Simulation summary

beryllium carbonate [P3121], gap: HSE06, wavelength: 589, thickness: 500 / an independent-particle absorption spectrum (r2SCAN, shifted to HSE06's gap) / Abbe number: 75.7
Mn7O12 [C2/m] / r2SCAN+U / density: 4.40 g/cm³ / energy above competing phases: 74 meV/atom
KNiO2 [P21/c] / r2SCAN+U (remark: the magnetic order is undecided) / net magnetic moment: 0.00 μB per atom
tetragonal potassium hexafluoroantimonate [P42/mcm] / r²SCAN / calculated least direct gap: 6.24 eV
Ca2AuSb [I41/amd] / r2SCAN+rVV10 / formation energy: -0.88 eV per atom
RbFeTe2 [F222] / r2SCAN+rVV10 / formation energy: -0.60 eV per atom
CsBaAuGe4 [P21/m] / r2SCAN+rVV10 / volume: 30.3 Å³ per atom
BSi3Zr5 [P63/mcm] / r²SCAN / net magnetic moment: 0.00 μB per atom